Simulation summary

Cs2KIrO6 (Fm-3m)
functional: PBEsol
VRH Poisson's ratio: 0.286
vL (polycrystal): 3.489 km/s
isotropic aggregate VS: 1.911 km/s
Debye characteristic temperature from elastic data: 242.8 K

Ba2MgS2Br2 (I4/mmm)
functional: LDA
calculated VBM–CBM gap: 2.3 eV

PbNbO3 (Pm-3m), on the lattice of BaNbO3
functional: PBEsol
D(E) averaged from about 0.2 eV below to about 0.2 eV above EF: 0.408 states/eV per atom

CaAg3Si2 (Cmmm)
functional: PET-OMAD-S (machine-learned potential)
cell volume per atom: 18 A^3/atom